DFT results

An O atom (of a hydroxyl; neighbours Zn at 2.01 Å (which has 4 O), Zn at 2.02 Å (5 O), In at 2.17 Å (6 O); H at 1.002 Å; 1.0 Å from the defect) at an O vacancy holding two H (charge +2; as one H on metal and a hydroxyl; the missing O was bonded to 1 In, 1 Ga and 1 Zn; nearest metals Ga at 1.8 Å, In at 2.4 Å, Zn at 2.5 Å, Zn at 3.0 Å and Ga at 3.6 Å) in InGaZnO$_{4}$ with an amorphous structure was studied in r2SCAN (remark: such values missed their lab check; a learned potential made the glass), where its C_Q(¹⁷O) equals -4.45 MHz and its η (EFG) equals 0.30.